Computed values

MACE-MPA-0 (machine-learned potential) run on Ni5Ag [No. 47], on the lattice of AgCu5 (remark: without LO-TO splitting) finished: highest-frequency Γ mode without LO–TO splitting = 220 1/cm
PET-OMat-S (machine-learned potential) run on SbAl3BAs5 [No. 160] (remark: without LO-TO splitting) finished: highest-frequency Γ mode without LO–TO splitting = 594 1/cm
PET-MAD-S 1.6 (machine-learned potential) run on CaGaAlS4 [Cmcm] (remark: without LO-TO splitting) finished: highest-frequency Γ mode without LO–TO splitting = 462 1/cm
DFT-PBEsol run on Sb2ScAlO6 [No. 160], +0.75% shear strain between [1-100] and [0001] (remark: without LO-TO splitting) finished: highest-frequency Γ mode without LO–TO splitting = 745 1/cm
r2SCAN+D3(BJ) run on Ga2TeSe [No. 187], -2.4% uniaxial strain along [11-20] (remark: without LO-TO splitting) finished: highest-frequency Γ mode without LO–TO splitting = 302 1/cm
HSEsol run on IrBaGeO6 [No. 149] (remark: not the ground state; without LO-TO splitting) finished: highest-frequency Γ mode without LO–TO splitting = 771 1/cm
SevenNet-l3i5 (machine-learned potential) run on RuNb2 [No. 123] (remark: without LO-TO splitting) finished: highest-frequency Γ mode without LO–TO splitting = 204 1/cm
DFT-PBEsol run on InIrFeTi [No. 216] (remark: without LO-TO splitting) finished: highest-frequency Γ mode without LO–TO splitting = 228 1/cm
DFT-PBEsol run on SrAlGaSe4 [Ama2] (remark: without LO-TO splitting) finished: highest-frequency Γ mode without LO–TO splitting = 386 1/cm
DFT-PBEsol run on BaMnWO6 [P312], -1% uniaxial strain along [11-20] (remark: without LO-TO splitting) finished: highest-frequency Γ mode without LO–TO splitting = 784 1/cm
PET-OMat-S (machine-learned potential) run on Hf3NiN [Cmcm] (remark: without LO-TO splitting) finished: highest-frequency Γ mode without LO–TO splitting = 499 1/cm
HSE06+D3 run on LiYCl4 [C2/m], +1% uniaxial strain along [010] (remark: without LO-TO splitting) finished: highest-frequency Γ mode without LO–TO splitting = 308 1/cm
DFT (r2SCAN) run on Al4P2AsSb [No. 38], -0.75% biaxial strain in the (001) plane (remark: without LO-TO splitting) finished: highest-frequency Γ mode without LO–TO splitting = 423 1/cm
DFT-PBEsol run on Pd2Mo3V3 [No. 155] (remark: without LO-TO splitting) finished: highest-frequency Γ mode without LO–TO splitting = 279 1/cm
SevenNet-l3i5 (machine-learned potential) run on HgPb5S6 [No. 164] (remark: without LO-TO splitting) finished: highest-frequency Γ mode without LO–TO splitting = 240 1/cm
DFT-PBEsol run on AgNaTe [No. 129] (remark: without LO-TO splitting) finished: highest-frequency Γ mode without LO–TO splitting = 149 1/cm
hybrid DFT (HSE06) run on Mg6Ir2Au [P-3m1] (remark: without LO-TO splitting) finished: highest-frequency Γ mode without LO–TO splitting = 338 1/cm
hybrid DFT (HSE06) run on Au4Hf [No. 87] (remark: without LO-TO splitting) finished: highest-frequency Γ mode without LO–TO splitting = 139 1/cm
r2SCAN+rVV10 run on HfSnS2Se2 [No. 156] (remark: without LO-TO splitting) finished: highest-frequency Γ mode without LO–TO splitting = 335 1/cm
DFT (r2SCAN) run on Re2PbO6 [No. 162] (remark: without LO-TO splitting) finished: highest-frequency Γ mode without LO–TO splitting = 671 1/cm
DFT-PBEsol run on Ga4AlN4As [I-4m2], at 5 GPa (remark: without LO-TO splitting) finished: highest-frequency Γ mode without LO–TO splitting = 676 1/cm
DFT-PBEsol run on Cu2ZnSrAs2 [No. 164] (remark: without LO-TO splitting) finished: highest-frequency Γ mode without LO–TO splitting = 185 1/cm
PET-OMat-S (machine-learned potential) run on MnFe2ZnN [P4/mmm], +2% biaxial strain in the (110) plane (remark: without LO-TO splitting) finished: highest-frequency Γ mode without LO–TO splitting = 590 1/cm
optPBE-vdW run on potassium hexafluoroaurate(V) [No. 166] (remark: without LO-TO splitting) finished: highest-frequency Γ mode without LO–TO splitting = 586 1/cm
DFT (r2SCAN) run on B2 PdMn, +3.6% shear strain between [110] and [001] (remark: not the ground state; without LO-TO splitting) finished: highest-frequency Γ mode without LO–TO splitting = 220 1/cm
hybrid DFT (HSE06) run on Zn2AuTa3 [No. 123], on the lattice of Ta3CuZn2 (remark: without LO-TO splitting) finished: highest-frequency Γ mode without LO–TO splitting = 256 1/cm
DFT (r2SCAN) run on Mn2CoGa [F-43m], +2.4% biaxial strain in the (001) plane (remark: without LO-TO splitting) finished: highest-frequency Γ mode without LO–TO splitting = 282 1/cm
hybrid DFT (HSE06) run on ZnLiAsO4 [No. 82] (remark: without LO-TO splitting) finished: highest-frequency Γ mode without LO–TO splitting = 841 1/cm
SevenNet-l3i5 (machine-learned potential) run on Zn2PdLaCa [No. 44] (remark: without LO-TO splitting) finished: highest-frequency Γ mode without LO–TO splitting = 214 1/cm
DFT-PBEsol run on anti-CdI2-type ditantalum carbide, +3.6% shear strain between [11-20] and [1-100] (remark: without LO-TO splitting) finished: highest-frequency Γ mode without LO–TO splitting = 694 1/cm
PET-OMat-S (machine-learned potential) run on HgCd2Mg2Te5 [No. 160], -2.4% biaxial strain in the (0001) plane (remark: without LO-TO splitting) finished: highest-frequency Γ mode without LO–TO splitting = 269 1/cm
DFT-PBEsol run on In5N2P2As [No. 160], +2.4% biaxial strain in the (0001) plane, other dimensions held (remark: without LO-TO splitting) finished: highest-frequency Γ mode without LO–TO splitting = 494 1/cm